DFT (PBEsol) predicts that Cs₂CaClI₃ (Immm) has a Hill shear modulus of 5.71 GPa, a Hill-averaged Young's modulus of 15.14 GPa, a ν_H of 0.326, a polycrystalline longitudinal sound velocity of 2.399 km/s and an isotropic aggregate V_S of 1.218 km/s.
MACE-MPA-0 (machine-learned potential) gives GaAl₃N₃Sb (Cm) (remark: doubtful: it relaxed to a cell whose proportions differ from the given one's by over 8%) a Hill shear modulus of 20.17 GPa, a Hill-averaged Young's modulus of 52.48 GPa, a ν_H of 0.301, a polycrystalline longitudinal sound velocity of 4.248 km/s, an isotropic aggregate V_S of 2.266 km/s and an elastic Debye temperature θ_D of 295.4 K.
PET-OMat-S (machine-learned potential) gives W₂RuCo₂Si₄ (P3m1) a Hill shear modulus of 72.32 GPa, a Hill-averaged Young's modulus of 192.2 GPa, an elastic stiffness c11 of 291.2 GPa, an elastic stiffness c12 of 142.7 GPa, an elastic stiffness c13 of 131.1 GPa and an elastic stiffness c33 of 293.4 GPa.
PET-OMat-S (machine-learned potential) gives NiPt₄Al₅ (P3m1) a Hill shear modulus of 29.92 GPa, a Hill-averaged Young's modulus of 83.61 GPa, an elastic stiffness c11 of 176.6 GPa, an elastic stiffness c12 of 108.1 GPa, an elastic stiffness c13 of 100.5 GPa and an elastic stiffness c33 of 261.8 GPa.
PET-OMat-S (machine-learned potential) gives HfTiIr₂Co₂Ga₂ (P4̄m2) a Hill shear modulus of 53.35 GPa, a Hill-averaged Young's modulus of 146.4 GPa, an elastic stiffness c11 of 289.1 GPa, an elastic stiffness c12 of 101.6 GPa, an elastic stiffness c13 of 177.2 GPa and an elastic stiffness c33 of 227.2 GPa.
rev-vdW-DF2 gives ordered Sn₀.₅Si₁.₅O₃ (R3) a Hill shear modulus of 26.98 GPa, a Hill-averaged Young's modulus of 69.42 GPa, an elastic stiffness c11 of 224.7 GPa, an elastic stiffness c12 of 78.60 GPa and an elastic stiffness c13 of 8.21 GPa.
PET-OMat-S (machine-learned potential) predicts that LaIr₂AsSi (I4mm) has a Hill shear modulus of 74.96 GPa, a Hill-averaged Young's modulus of 189.0 GPa, an elastic stiffness c11 of 248.0 GPa, an elastic stiffness c12 of 102.5 GPa, an elastic stiffness c13 of 79.84 GPa and an elastic stiffness c33 of 183.6 GPa.
DFT (PBEsol) gives ZrFe2Sn (Fm-3m) a Hill shear modulus of 106.8 GPa, a Hill-averaged Young's modulus of 269.7 GPa, an elastic stiffness c11 of 334.9 GPa, an elastic stiffness c12 of 117.0 GPa, an elastic stiffness c44 of 105.3 GPa and a ν_H of 0.263.
SevenNet-0+D3(BJ) (machine-learned potential) predicts that HfPtO₄ (C2/m) has a Hill shear modulus of 34.01 GPa, a Hill-averaged Young's modulus of 84.60 GPa, an energy difference ΔE with respect to the I41md phase of 128.6 meV/atom and a ν_H of 0.244.
PET-OMat-S (machine-learned potential) gives AuCu4In3 (P3m1) a Hill shear modulus of 13.27 GPa, a Hill-averaged Young's modulus of 37.65 GPa, an elastic stiffness c11 of 96.10 GPa, an elastic stiffness c12 of 78.24 GPa, an elastic stiffness c13 of 53.45 GPa and an elastic stiffness c33 of 131.1 GPa.
DFT (PBEsol) predicts that BeCdSiO₄ (I4̄) (in the unit cell of BeCdGeO₄) has a Hill shear modulus of 53.72 GPa, a Hill-averaged Young's modulus of 134.8 GPa, an elastic stiffness c11 of 182.8 GPa, an elastic stiffness c12 of 65.05 GPa and an elastic stiffness c13 of 65.98 GPa.
In the lab, CdTe (F-43m) shows a shear modulus of 14.2 GPa and a Young's modulus of 37.3 GPa. DFT (PBEsol) predicts that cadmium(II) telluride (P6₄22) has a Hill shear modulus of 17.18 GPa, a Hill-averaged Young's modulus of 45.95 GPa, an elastic stiffness c11 of 65.67 GPa, an elastic stiffness c12 of 31.64 GPa, an elastic stiffness c13 of 39.63 GPa and an elastic stiffness c33 of 73.85 GPa.
PET-MAD-S 1.6+D3(BJ) (machine-learned potential) predicts that CsLaZnF₆ (P312) has a Hill shear modulus of 9.29 GPa, a Hill-averaged Young's modulus of 25.18 GPa, an elastic stiffness c11 of 54.18 GPa, an elastic stiffness c12 of 38.40 GPa, an elastic stiffness c13 of 19.39 GPa and an elastic stiffness c33 of 27.99 GPa.
PET-OMat-S (machine-learned potential) predicts that RbLiWO4 (P63) (on the lattice of RbLiCrO4) has a Hill shear modulus of 12.87 GPa, a Hill-averaged Young's modulus of 35.04 GPa, an elastic stiffness c11 of 54.51 GPa, an elastic stiffness c12 of 34.23 GPa, an elastic stiffness c13 of 32.25 GPa and an elastic stiffness c33 of 75.67 GPa.
EAM (force field) predicts that AuAl8 (I4/mmm) has a Hill shear modulus of 23.61 GPa, a Hill-averaged Young's modulus of 64.53 GPa, an elastic stiffness c11 of 114.1 GPa, an elastic stiffness c12 of 60.73 GPa, an elastic stiffness c13 of 67.23 GPa and an elastic stiffness c33 of 106.4 GPa.
PET-OMat-S (machine-learned potential) gives TiW₄ (I4/m) a Hill shear modulus of 89.89 GPa, a Hill-averaged Young's modulus of 240.8 GPa, an elastic stiffness c11 of 366.5 GPa, an elastic stiffness c12 of 195.8 GPa, an elastic stiffness c13 of 181.5 GPa and an elastic stiffness c33 of 394.5 GPa.